Simulation summary

According to r2SCAN+D3(BJ), rhombohedral Al1 Ga1 N2 (R3m) (+1% [11-20] uniaxial strain) has an energy relative to the unstrained cell of 1.006 meV/atom and a uniaxial stress, positive in tension of 3.052 GPa.
At the r2SCAN+D3(BJ) level, hexagonal calcium zinc oxysulfide (P63mc) (+1.5% [11-20] uniaxial strain) shows an energy relative to the unstrained cell of 1.243 meV/atom and a uniaxial stress, positive in tension of 1.557 GPa.
At the PBEsol level, rhombohedral Al6 Si5 (R-3c) (biaxially strained by -0.8% in the (0001) plane) shows an energy relative to the unstrained cell of 1.196 meV/atom and a mean in-plane stress, positive in tension of -1.267 GPa.
At the MACE-MPA-0 (machine-learned potential) level, A15 Nb3Sn (Pm-3n) (+2% uniaxial strain along [111], other dimensions held) shows an energy relative to the unstrained cell of 5.267 meV/atom and a uniaxial stress, positive in tension of 4.416 GPa.
At the r²SCAN level, rhombohedral Al2 Bi3 Ga1 H3 Rb3 (R3) (+3% strain along the [1-100] axis, no transverse cell relaxation) shows an energy relative to the unstrained cell of 4.750 meV/atom and a uniaxial stress, positive in tension of 1.749 GPa.
At the MS-B86bl level, BaAg2SiSe4 (I-42m) (+1.5% biaxial strain in the (001) plane, other dimensions held) shows an energy relative to the unstrained cell of 3.834 meV/atom and a mean in-plane stress, positive in tension of 1.510 GPa.
At the PET-MAD-S 1.6 (machine-learned potential) level, monoclinic Ba2 La1 Nb1 O6 (C2/m) (+2% [100] uniaxial strain) shows an energy relative to the unstrained cell of 2.829 meV/atom and a uniaxial stress, positive in tension of 2.795 GPa.
At the r²SCAN level, trigonal As1 Ga4 N3 (P3m1) (biaxially strained by -1.5% in the (10-10) plane) (remark: doubtful) shows an energy relative to the unstrained cell of 4.765 meV/atom.
According to PET-OMAD-S+D3(BJ) (machine-learned potential), orthorhombic Au2 S4 Si1 Zn1 (Pmn21) (biaxially strained by -1.2% in the (001) plane) has an energy relative to the unstrained cell of 1.837 meV/atom and a mean in-plane stress, positive in tension of -1.299 GPa.
According to PET-OMat-S (machine-learned potential), cubic magnesium monoxide (Fm-3m) (+2.25% [111] uniaxial strain) has an energy relative to the unstrained cell of 4.905 meV/atom and a uniaxial stress, positive in tension of 7.234 GPa.
At the PBEsol level, rhombohedral Pb1 S1 Se1 Sn1 (R3m) (biaxially strained by +0.8% in the (0001) plane) shows an energy relative to the unstrained cell of 0.809 meV/atom and a mean in-plane stress, positive in tension of 0.620 GPa.
At the SevenNet-0 (machine-learned potential) level, monoclinic Ag2 Br6 Pb1 Sn1 (Cm) (biaxially strained by -1% in the (001) plane) shows an energy relative to the unstrained cell of 0.380 meV/atom and a mean in-plane stress, positive in tension of -0.161 GPa.
According to PET-MAD-S 1.6 (machine-learned potential), orthorhombic perovskite lanthanum indium oxide (-0.75% [100] uniaxial strain) has an energy relative to the unstrained cell of 0.381 meV/atom and a uniaxial stress, positive in tension of -1.152 GPa.
At the PBEsol+D3 level, rhombohedral Mg2 S5 Zn3 (R3m) (under +3.38% shear between [1-100] and [11-20]) shows an energy relative to the unstrained cell of 1.873 meV/atom and a shear stress of 0.856 GPa.
At the PET-MAD-S 1.6 (machine-learned potential) level, orthorhombic Ge1 Pb4 Sn3 (Amm2) (biaxially strained by -0.8% in the (010) plane) shows an energy relative to the unstrained cell of 0.970 meV/atom and a mean in-plane stress, positive in tension of -0.539 GPa.
At the SOGGA level, akimotoite (magnesium metasilicate) (+3% [0001] uniaxial strain) shows an energy relative to the unstrained cell of 7.540 meV/atom and a uniaxial stress, positive in tension of 9.446 GPa.